DFT results

[RPBE at r²SCAN's lattice] 4H-SiC, S at the Si position (S_Si), 4H polytype, charge +2, C3v symmetry, local vibrational mode: the highest of 3, mostly of atoms other than the defect's S, in a phonon gap (remark: its lab check passed, but had no case like this): ω_harm = 695 cm^-1
[PBEsol] Rh(111) with no preadsorbed species, band of the symmetric Rh-C stretch of CH bonded to two C and Rh (mixed with the skeletal bend at CH bonded to two C and Rh; 2 modes per cell) at the reacting site before the step C5H5* + H* → CpH (earlier: CpH dissociates at a bond to H), 1.0 nm² cell (remark: such values missed their lab check in r2SCAN+rVV10): intensity-weighted centroid of the harmonic frequencies = 374 cm^-1
[PBEsol] otherwise H-terminated Si(001)-2×1, band of the antisymmetric Si-H stretch of SiH3 bonded to Si (2 modes per cell) at the reacting site after the step SiH3CH3(g) → SiH3* + CH3* (at the two atoms of one dimer (bare Si and bare Si)), 2.4 nm² cell (remark: the product may have lower forms): intensity-weighted centroid of the harmonic frequencies = 2141 cm^-1
[rev-vdW-DF2] β-Si3N4(0001) with surface densities of 6.0 nm⁻² for NH2 and 6.0 nm⁻² for NH, band of the antisymmetric N-H stretch of weakly hydrogen-bonded NH2 bonded to Hf and Si (the lower in wavenumber of 2 such; one mode per cell) at the reacting site after the step N-H* + N-HfCl3* → (N)2HfCl2* + HCl (earlier: HfCl4 binds at N-H and loses Cl as HCl), 1.5 nm² cell (remark: such values missed their lab check in r2SCAN+rVV10; the product may have lower forms): harmonic vibrational wavenumber ν̃ = 3384 cm^-1
[r²SCAN+rVV10] α-cristobalite SiO2(101) with a single-silanol density of 4.9 nm⁻², band of the O-H stretch of hydrogen-bonded OH bonded to Si (one mode per cell) at the reacting site after the step O-H* + MoOCl4 → O-MoOCl3* + HCl, 1.6 nm² cell (remark: such values missed their lab check in r2SCAN+rVV10; the product may have lower forms): harmonic vibrational wavenumber ν̃ = 3672 cm^-1, harmonic wavenumber ν̃ of the deuterated analogue (D instead of H) = 2674 cm^-1
[HSE06 at r²SCAN's lattice] A-type La2O3, complex formed by N at the O position and a La-site vacancy (N_O–V_La), charge +2, at a 4-fold site of O, C1 symmetry, local vibrational mode: the highest of 3, mainly a stretch of O-N (remark: its lab check passed, but had no case like this): ω_harm = 1447 cm^-1
[r²SCAN+rVV10] Ru(0001) with no preadsorbed species, band of the rock of CH3 bonded to N (the 2nd highest in wavenumber of 3 such; one mode per cell) at the reacting site before the step SiMe3* → SiMe2* + Me* (earlier: SiMe3(NMe2) dissociates at its bond to NMe2), 1.0 nm² cell (remark: such values missed their lab check in r2SCAN+rVV10): harmonic vibrational wavenumber ν̃ = 1115 cm^-1, harmonic wavenumber ν̃ of the deuterated analogue (D instead of H) = 913 cm^-1
[RPBE at r²SCAN's lattice] CdTe, complex formed by In at the Cd position and P at the Te position (In_Cd–P_Te), charge 0, C3v symmetry, local vibrational mode: the 2nd highest of 2, 2-fold degenerate: harmonic mode frequency ω (64-site supercell, Brillouin zone sampled at one point) = 290 cm^-1
[HSE06 at r²SCAN's lattice] GaAs, complex formed by B at the Ga position and Cu at the Ga position (B_Ga–Cu_Ga), charge -2, Cs symmetry, local vibrational mode: the 2nd highest of 3: harmonic mode frequency ω (64-site supercell, Brillouin zone sampled at one point) = 507 cm^-1
[PBEsol] InGaZnO4 (amorphous, surface OH: 6.9 nm⁻²), band of the O-H stretch of OH bonded to Ga (the higher in wavenumber of 2 such; one mode per cell) at the reacting site after the step O-GaMe2* + H2O → O-GaMe(OH)* + CH4 (earlier: GaMe3 binds at O-H and loses Me as CH4), 1.2 nm² cell (remark: such values missed their lab check in r2SCAN+rVV10; one small patch, and a learned potential made the glass; the product may have lower forms): harmonic vibrational wavenumber ν̃ = 3704 cm^-1
[r²SCAN+rVV10] Mo(110) with no preadsorbed species, band of the umbrella of CH3 bonded to three Mo (mixed with the antisymmetric deformation of CH3 bonded to three Mo; one mode per cell) at the reacting site before the step Me* + H* → CH4 (earlier: CH4 dissociates at a bond to H), 1.1 nm² cell (remark: such values missed their lab check in r2SCAN+rVV10): harmonic vibrational wavenumber ν̃ = 1253 cm^-1, harmonic wavenumber ν̃ of the deuterated analogue (D instead of H) = 929 cm^-1
[rev-vdW-DF2] OH-covered monoclinic HfO2(-111) (2.3 terminal OH nm⁻², 2.3 bridging OH nm⁻²), band of the Hf-Cl stretch of Cl bonded to Hf (mixed with the skeletal bend at Hf bonded to two Cl and three O; 2 modes per cell) at the reacting site before the step (O)2HfCl2* + H2O → (O)2HfCl(OH)* + HCl (earlier: HfCl4 binds at O-H and loses Cl as HCl, then the grafted group loses Cl as HCl to another O-H), 1.3 nm² cell (remark: such values missed their lab check in r2SCAN+rVV10; less sure, as it couples to atoms that were held): intensity-weighted centroid of the harmonic frequencies = 373 cm^-1
[RPBE at r²SCAN's lattice] zinc-blende SiGe, complex formed by B at the Ge position and P at the Si position (B_Ge–P_Si), an ordered alloy, charge 0, C3v symmetry, local vibrational mode: the highest of 5, 2-fold degenerate: harmonic mode frequency ω (64-site supercell, Brillouin zone sampled at one point) = 602 cm^-1
[RPBE at r²SCAN's lattice] zircon-type HfSiO4, complex formed by F at the O position and Y at the Hf position (F_O–Y_Hf), charge 0, Cs symmetry, local vibrational mode: the only one, mainly a stretch of Si-F, in a phonon gap (remark: its lab check passed, but had no case like this): ω_harm = 746 cm^-1
[RPBE at r²SCAN's lattice] wurtzite GaN in P63mc, P on N's site next to interstitial N, charge 0, Cs symmetry, local vibrational mode: the 2nd highest of 4: ω_harm = 779 cm^-1
[r²SCAN] baddeleyite (ZrO2), complex formed by C at the O position and Nb at the Zr position (C_O–Nb_Zr), charge +3, at a 3-fold site of O, C1 symmetry, local vibrational mode: the only one (remark: its lab check passed, but had no case like this): ω_harm = 920 cm^-1, harmonic frequency with ¹³C substituted for ¹²C at the defect C atom = 893 cm^-1
[rev-vdW-DF2] hydroxylated α-Al2O3(0001) (15.3 bridging OH/nm²), band of the O-H stretch of OH bonded to two Al (one mode per cell) at the reacting site after the step O-H* + O-Hf(OH)3* → (O)2Hf(OH)2* + H2O (earlier: HfCl4 binds at O-H and loses Cl as HCl, then H2O replaces the grafted group's Cl with OH, releasing HCl (three times)), 1.4 nm² cell (remark: such values missed their lab check in r2SCAN+rVV10; the product may have lower forms): harmonic vibrational wavenumber ν̃ = 3663 cm^-1
[r²SCAN+rVV10] dimerized Ge(100)-(2×1) slab with one Ge–SH and one Ge–H bond per dimer (all Ge–SH on the same side of the row), band of the Mo-O stretch of O bonded to Mo (the higher in wavenumber of 2 such; one mode per cell) at the reacting site after the step S-H* + MoO2Cl2 → S-MoO2Cl* + HCl, 1.3 nm² cell (remark: the product may have lower forms): harmonic vibrational wavenumber ν̃ = 1006 cm^-1, harmonic wavenumber ν̃ of the deuterated analogue (D instead of H) = 1006 cm^-1
[RPBE at r²SCAN's lattice] zinc-blende AlAs in F-43m, Be on Al's site next to a vacancy of As, charge 0, C3v symmetry, local vibrational mode: the 2nd highest of 2, in a phonon gap (remark: its lab check passed, but had no case like this): harmonic mode frequency ω (64-site supercell, Brillouin zone sampled at one point) = 273 cm^-1
[HSE06 at r²SCAN's lattice] beta-Ga2O3 in C2/m, No. 12, complex formed by N at the O position and Zn at the Ga position (N_O–Zn_Ga), charge +3, at a 4-fold site of Ga and a 3-fold site of O, C1 but nearly Cs symmetry, local vibrational mode: the 2nd highest of 2, an asymmetric O-N-O stretch (remark: its lab check passed, but had no case like this; may lie within the host's longitudinal optical band): ω_harm = 945 cm^-1
[r²SCAN+rVV10] hydroxylated bixbyite Y2O3(111) surface with 3.1 bridging OH/nm², band of the umbrella of CH3 bonded to Si (3 modes per cell) at the reacting site after the step O-H* + SiMe3(NMe2) → O-SiMe3* + HNMe2, 1.9 nm² cell (remark: such values missed their lab check in r2SCAN+rVV10; the product may have lower forms): intensity-weighted centroid of the harmonic frequencies = 1255 cm^-1, harmonic wavenumber ν̃ of the deuterated analogue (D instead of H) = 996 cm^-1
[PBEsol at r²SCAN's lattice] InP, complex formed by a P-site vacancy and a H interstitial defect (V_P–H_i), charge 0, C2v symmetry, local vibrational mode: the 2nd highest of 3, a bend or wag of H across its bonds to In and In (remark: the cell may be too small; may depend on the cell's size and k-points): ω_harm = 614 cm^-1
[r²SCAN+rVV10] AlN(10-10) fully covered with Al–OH and N–H groups (one adsorbate per top-layer Al or N), gain peak (mostly the O-H stretch of OH bonded to Al) in the infrared difference spectrum (after less before, reacting groups only, field normal to the surface, 20 cm-1 line width) of the step O-H* + MoO2Cl2 → O-MoO2Cl* + HCl, 0.9 nm² cell (remark: the product may have lower forms): harmonic vibrational wavenumber ν̃ = 3829 cm^-1